Simulation summary

Crystal	Space group	System	Method	Remark	Result
SiO$_{2}$(0001) (α-quartz, 9.7 geminal silanols/nm²)	-	surface O atom (bonded to Si, and to In of the adsorbate; accepting an H bond from O; level with the adsorbate-free surface's top heavy atom) beside the adsorbed product of the step O-H* + InMe3 → O-InMe2* + CH4, surface coverage 0.70 nm⁻²	r2SCAN ΔSCF on r2SCAN+rVV10 geometries	its lab check passed, but had no case like this; the product may have lower forms	O 1s core-level binding energy (CLBE, from the surface's pre-adsorption vacuum level, aligned to one measured peak) 536.29 eV; O 1s core-level shift with respect to the substrate line -1.71 eV; O 1s core-level shift excluding final-state screening, relative to the same line of the substrate -1.21 eV; O 1s core-level shift from the substrate line (final-state part only) -0.50 eV
N(CH$_{3}$)$_{2}$* dissociation to CH$_{3}$NCH$_{2}$* + H* on the RuAl(110) surface exposing both Al and Ru	-	-	RPBE//rev-vdW-DF2	-	E$_{a}$ from the adsorbed reactant 0.33 eV
the reaction CH3N(CH3)CH2CHN(CH3)CH3* → CH3N(CH3)CH2CH* + N(CH3)2* on Ni/Si-terminated NiSi(010) (axes b < a < c)	-	-	rev-vdW-DF2	this method missed its lab check	E$_{a}$ from the adsorbed reactant 0.75 eV
wurtzite beryllium monoxide	P6$_{3}$mc, #186	boron-on-beryllium substitution, charge state -1, Cs symmetry	RPBE at r2SCAN's lattice	-	average distance between the defect B atom and 3 neighboring O atoms 1.542 Å
hydroxylated m-HfO$_{2}$($\bar{1}$11) (2.3 terminal OH and 2.3 μ-OH per nm²)	-	band of the Hf-O stretch of OH bonded to Hf (mixed with the torsion of OH bonded to Hf; one mode per cell) at the reacting site before the step O-H* + InMe3 → O-InMe2* + CH4, lateral cell size 1.3 nm²	rev-vdW-DF2	-	average length of the stretching bonds 2.050 Å
indium gallium oxide (amorphous, 1 In per 1 Ga)	-	In atom (with a share of the trapped electrons; neighbours O at 2.11, 2.20, 2.24 and 2.33 Å; nearest metal In at 2.66 Å; 3.5 Å from the defect) at interstitial H (charge -1; as a hydroxyl; nearest metals Ga at 2.3 Å, Ga at 2.6 Å, In at 2.6 Å, Ga at 2.6 Å and In at 2.7 Å)	LAK ΔSCF on r2SCAN geometries	not checked against measurements; a learned potential made the glass; metals trap two of the electrons, and in HSE06 such forms are almost never as stable as charge +1; includes a lasting rearrangement of the glass; without the cell's charged background, about 0.2 eV higher per unit of positive charge	XPS chemical shift ΔE$_{b}$ of the In 3d level relative to its mean in the defect-free film -0.48 eV
3C-carborundum	F$\bar{4}$3m, #216	zinc-on-silicon substitution, 3C polytype, charge 0, spin 1, about C3v symmetry, nucleus: Si with 4 C at 1.85 to 1.89 Å, 1.85 Å from the atom with the most spin, mean of 3 alike	PBEsol on HSE06 geometries	the isotropic part lacks core polarization	isotropic part of the ²⁹Si hyperfine tensor 7.07 MHz; anisotropic part b of the silicon-29 hyperfine interaction (where A∥ = a + 2b) 0.16 MHz
AbA–BcB–AbA–CaC–AbA–BcB-stacked 6-layer WSe$_{2}$ slab	-	stacking listed bottom to top, anions in uppercase	optB86b-vdW	not checked against measurements; sensitive to the choice of valence shells	interlayer binding energy E$_{b}$ per interface 24.85 meV/Å²
shorted FeCAP made of (001)-oriented Pca21 ZrO$_{2}$ and (111)-oriented, titanium-terminated TiN electrodes	-	8 cation planes thick, rock-salt TiN strained to fit the film, abrupt single-domain model, polarization counted from cubic fluorite, with 1 O removed for each outermost cation at its top interface, polarized toward the top interface, planes counted from the interface that the polarization points away from	r2SCAN+rVV10	not checked against measurements; the film became distorted at an interface	DOS at the Fermi level in cation layer 1 0.25 per eV per cation; DOS at the Fermi level in cation layer 2 0.021 per eV per cation; DOS at the Fermi level in cation layer 3 0.0034 per eV per cation; DOS at the Fermi level in cation layer 4 0.0038 per eV per cation; DOS at the Fermi level in cation layer 5 0.017 per eV per cation; DOS at the Fermi level in cation layer 6 0.17 per eV per cation
interstitial Mo in amorphous Ta$_{50}$C$_{25}$N$_{25}$	-	largest interstitial voids as initial sites, relaxed, arithmetic mean over sites	PBEsol on r2SCAN geometries	the same calculation in r2SCAN missed its lab check; a learned potential made the glass; an estimate, as the glass settled further at some sites; the glass settled further at some sites; single hops understate the barrier to diffusion	E$_{sol}$(TS) of the lowest-barrier hop, ref. bulk Mo 2.25 eV
A-lanthanum sesquioxide	-	chromium-on-lanthanum substitution, total magnetic moment 1 μB for q = +2 and 2 μB for q = +1	HISS	such values missed their lab check	full width at half maximum of the emission band at 0 K for electron capture at charge +2 0.56 eV
gas-phase dissociative ionization e⁻ + Zr(NMe2)3(OSiH3) → Zr(NMe2)2(OSiH3)⁺ + NMe2 + 2 e⁻	-	-	ωB97M-V//ωB97X-D3(BJ)	not checked against measurements	thermochemical threshold at 0 K 9.38 eV
the gas-phase protolysis InF3 + (CH3)3CNH2 → In((CH3)3CNH)F2 + HF	-	-	collision-limit rate theory on ωB97M-V//ωB97X-D3(BJ)	this method missed its lab check on rates; no saddle was found, and the real rate may be far lower; the pair may be trapped as a complex	base-10 logarithm of an upper limit to the limiting high-pressure rate constant k$_{∞}$ in cm³ molecule⁻¹ s⁻¹ at 100 °C -12.7; base-10 logarithm of an upper limit to the limiting high-pressure rate constant k$_{∞}$ in cm³ molecule⁻¹ s⁻¹ at 200 °C -12.2; base-10 logarithm of an upper limit to the limiting high-pressure rate constant k$_{∞}$ in cm³ molecule⁻¹ s⁻¹ at 300 °C -11.9; base-10 logarithm of an upper limit to the limiting high-pressure rate constant k$_{∞}$ in cm³ molecule⁻¹ s⁻¹ at 400 °C -11.6
amorphous Ga2O3	-	O atom (neighbours Ga at 1.84 Å (which has 4 O), Ga at 1.85 Å (4 O), Ga at 2.13 Å (5 O)), defect-free, quenched sample 7, 1 eV broadening, energy scale calibrated to ZnO's measured peak	r2SCAN with half a core hole	such values missed their lab check; a learned potential made the glass	E$_{onset}$ (O K-edge, σ = 0.25 Mb) 532.64 eV; centroid energy of the O K-edge absorption spectrum between 528 and 548 eV 539.20 eV; O K-edge XANES peak energy (peak 1 of 4) 534.6 eV; E$_{peak}$ (O K-edge XAS, 2nd of 4 peaks) 538.3 eV; energy of the 3rd of 4 absorption maxima at the oxygen K edge 540.3 eV; O K-edge NEXAFS peak position (4th of 4) 543.4 eV
perovskite CaTiO3 with 1 Bi for Ca and 1 Li for Ca in 8 formula units	-	lowest arrangement found, stress-free, space group Pm	HSE06 on r2SCAN+rVV10 geometries	not checked against measurements	theoretical band gap E$_{g}$ 3.50 eV
clean Ir(111) surface	-	band of the antisymmetric C-H stretch of CH2 bonded to C and Zn (mixed with the antisymmetric C-H stretch of CH3 bonded to C; one mode per cell) at the reacting site before the step ZnEt* → Zn* + Et* (earlier: ZnEt2 dissociates at its bond to Et), lateral cell size 1.0 nm²	r2SCAN+rVV10	-	average length of the stretching bonds 1.095 Å
a-InGaZnO (In:Ga:Zn = 2:1:3)	-	90 O atoms, pristine structure from quench run 3	r2SCAN with semicore states	such values missed their lab check; a learned potential made the glass	average magnitude of the ¹⁷O quadrupole coupling constant C_Q over all O atoms 3.13 MHz; mean abs(C_Q) of ¹⁷O (32 sites, O–metal CN = 3) 4.44 MHz; mean abs(C_Q) of ¹⁷O (57 sites, O–metal CN = 4) 2.42 MHz
dissociative electron attachment to gas-phase WCl$_{5}$(OH) yielding Cl⁻ and WCl$_{4}$(OH)	-	-	CCSD(T)//ωB97X-D3(BJ)	not checked against measurements; some of this molecule's thresholds have a large triples correction	thermochemical threshold at 0 K -1.45 eV
vapor-phase conversion of HfCl$_{4}$ to Hf(N(CH$_{3}$)$_{2}$)Cl$_{3}$ by protonolysis with HN(CH$_{3}$)$_{2}$ (byproduct HCl)	-	-	PW6B95-D3(BJ)//ωB97X-D3(BJ)	the same calculation in ωB97M-V missed its lab check on activation energies; the saddle lies below the separated products	ΔH‡ (298 K, singlet path, vs. separated reactants) 57.0 kJ mol⁻¹
gaseous P(NEt2)2(OH)	-	name: bis(diethylamino)(hydroxy)phosphine	ωB97X-D3(BJ)	-	Hirshfeld charge on P 0.21 e; least positive Hirshfeld charge on one diethylamido ligand -0.07 e; most positive Hirshfeld charge on one diethylamido ligand -0.04 e; Hirshfeld charge of the hydroxo ligand -0.10 e
metallic silver	Fm$\bar{3}$m, #225	interstitial nitrogen (N$_\text{i}$) diffusion, N$_{2}$ pressure of 1 bar, dilute limit assumed, compound phases excluded	r2SCAN + harmonic transition-state theory	this method missed its lab check on diffusivities	log10 permeability in atoms/(m·s) at 100 °C -33.1; log10 permeability in atoms/(m·s) at 400 °C -10.2; log10 permeability in atoms/(m·s) at 800 °C 0.6
SiO$_{2}$ model cluster Si(OH)$_{2}$F-OSiH$_{3}$ at the third transition state of its silicon–oxygen bond cleavage by HF in aqueous medium	-	1 further explicit water, etchant at 1 mol/L, associative path; at this point: Si-O breaks	ωB97M-V/SMD//B3LYP-D4	-	Si-O Wiberg bond order (bond to the leaving group) 0.19; central Si atomic charge (IAO) 2.02 e; q$_{IAO}$(leaving O) -0.88 e
vacant As site close to the coherent, pseudomorphic In$_{0.5}$Ga$_{0.5}$P/GaAs(001) interface	-	2.1 Å from interface 1 on the GaAs side, site with 4 Ga neighbors	hybrid DFT (HSE06)	one site in one model; this method missed its lab check	A$_{iso}$(69Ga) of the atom with the highest spin population, q = +2 231.8 MHz
amorphous InGaZnO$_{4}$ with a low mass density of 5.53 g cm⁻³	-	O atom (bonded to 1 Ga and 3 Zn; to 1 Ga and 2 Zn without the defect; 3.42 Å from the defect) at an O vacancy holding one H (charge -1; as H on metal; the missing O was bonded to 1 Ga and 2 Zn; nearest metals Zn at 1.2 Å, Zn at 1.8 Å, Ga at 1.9 Å, Zn at 3.3 Å and Ga at 3.8 Å)	DFT (r2SCAN)	such values missed their lab check; a learned potential made the glass; it may ionize in a larger cell; metals trap two of the electrons, and in HSE06 such forms are almost never as stable as charge +1	¹⁷O C_Q -2.30 MHz; η$_{Q}$ 0.37
zinc monoselenide	-	complex formed by an interstitial hydrogen atom and a chlorine-on-selenium substitution, charge 0, atom: Se with 4 Zn at 2.44 to 2.47 Å, 4.0 Å from the defect	r2SCAN ΔSCF	such values missed their lab check, which had only other elements	ΔE$_{B}$(Se 3d) relative to the perfect crystal 0.11 eV; Se 3d BE shift due to initial-state effects, relative to the perfect lattice 0.10 eV; final-state relaxation contribution to the Se 3d BE shift from the perfect-lattice value 0.01 eV
a-InGaZnO (In:Ga:Zn = 2:3:1)	-	Ga atom (neighbours O at 1.78, 1.81 and 1.90 Å; H at 1.67 Å; nearest metal Ga at 3.09 Å; 1.67 Å from the defect) at an O vacancy holding one H (charge +1; as H on metal; the missing O was bonded to 2 In and 1 Ga; nearest metals Ga at 1.9 Å, In at 1.9 Å, In at 2.5 Å, Ga at 2.9 Å and Zn at 3.0 Å)	HSE06 ΔSCF on r2SCAN geometries	not checked against measurements; a learned potential made the glass; without the cell's charged background, about 0.2 eV higher per unit of positive charge	XPS chemical shift ΔE$_{b}$ of the Ga 2p level relative to its mean in the defect-free film 0.57 eV
amorphous In-Zn oxide (In:Zn = 5:1)	-	In atom (with a share of the trapped electrons; neighbours O at 2.19, 2.25, 2.26 and 2.29 Å; nearest metal In at 2.95 Å; 4.56 Å from the defect) at an O vacancy holding one H (charge -1; as H on metal; the missing O was bonded to 3 In; nearest metals In at 1.8 Å, In at 2.1 Å, In at 2.4 Å, In at 3.4 Å and In at 3.6 Å)	DFT (r2SCAN)	a learned potential made the glass; it may ionize in a larger cell; metals trap two of the electrons, and in HSE06 such forms are almost never as stable as charge +1	change in s-orbital occupation in the atomic sphere relative to the same atom in the defect-free structure 0.18
hydroxylated α-Al2O3(0001), with 15.3 bridging OH per nm²	-	reaction O-H* + Si3H8 → O-SiH2(SiH3)* + SiH4 (first ligand exchange), 1.37 nm² cell	r2SCAN+rVV10	-	post-reaction bond distance R(Si-O) of the newly formed bond 1.71 Å
wurtzite GaN with Cr on 16.7% of the cation sites	-	stress-free, one quasi-random Ga40Cr8N48 cell, lowest unconstrained path found for polarization reversal in 48 formula units	r2SCAN+rVV10	not checked against measurements	energy barrier for polarization reversal 120.1 meV per formula unit
cassiterite (tin(IV) oxide)	-	molybdenum-on-tin substitution, charge 0, spin 1, about C2h symmetry, nucleus: O with 1 Mo at 2.03 Å and 2 Sn at 2.07 to 2.08 Å, 2.03 Å from the atom with the most spin, mean of 2 alike	r2SCAN on HSE06 geometries	in a test radical the isotropic part was over 25% off the all-electron value	a$_{iso}$(¹⁷O) -1.03 MHz; ¹⁷O anisotropic hfi parameter (A∥ − a)/2 0.96 MHz
gallium zinc oxide (amorphous, 1 Ga per 1 Zn)	-	Zn atom (neighbours O at 1.88, 1.89 and 1.90 Å; nearest metal Zn at 2.80 Å; 2.51 Å from the defect) at an O vacancy (charge +2; the missing O was bonded to 2 Ga and 1 Zn; nearest metals Zn at 2.5 Å, Ga at 2.9 Å, Ga at 2.9 Å, Zn at 2.9 Å and Ga at 3.1 Å)	HSE06 on r2SCAN geometries	such values missed their lab check; a learned potential made the glass; includes a lasting rearrangement of the glass	⁶⁷Zn C_Q 52.6 MHz; η$_{Q}$ 0.40
a-InGaZnO (In:Ga:Zn = 2:1:1)	-	Zn atom (bonded to 4 O; 2.89 Å from the defect) at interstitial H (charge +1; as a hydroxyl; nearest metals Zn at 2.5 Å, In at 2.6 Å, Zn at 2.7 Å, Ga at 2.9 Å and Zn at 2.9 Å)	LAK on r2SCAN geometries	such values missed their lab check; a learned potential made the glass; includes a lasting rearrangement of the glass	⁶⁷Zn C_Q 24.3 MHz